Computed values

Q: What does RPBE give for Ge3La5 (space group P63/mcm, No. 193) (compare: mixture)?
A: The volume in RPBE is 31.58 Å³ per atom, the formation energy in RPBE is -0.697 eV per atom and the largest moment on an atom in RPBE is 0.05 μB.

Q: What does RPBE give for La3Cr2N6 (space group I4/mmm) (compare: mixture)?
A: The volume in RPBE is 13.80 Å³ per atom, the formation energy in RPBE is -0.856 eV per atom and the largest moment on an atom in RPBE is 0.84 μB.

Q: What does RPBE give for TaMo7Ge4Si12 (space group P4/mmm) (compare: mixture)?
A: The volume in RPBE is 14.35 Å³ per atom and the formation energy in RPBE is -0.361 eV per atom.

Q: What does RPBE give for NiSbZr (space group Pnma, No. 62) (compare: mixture)?
A: The volume in RPBE is 18.47 Å³ per atom and the formation energy in RPBE is -0.611 eV per atom.

Task: estimate the RPBE result for Ca5Ge3Y (space group Imm2, No. 44) (compare: mixture).
Answer: volume in RPBE 31.39 Å³ per atom and formation energy in RPBE -0.561 eV per atom

Q: What does RPBE give for pyrochlore Lu2O7Ti2 (compare: structure)?
A: The volume in RPBE is 11.94 Å³ per atom and the formation energy in RPBE is -3.079 eV per atom.

Task: estimate the RPBE result for CsNi2Te3 (space group R-3m, No. 166) (compare: mixture).
Answer: volume in RPBE 34.47 Å³ per atom and formation energy in RPBE -0.403 eV per atom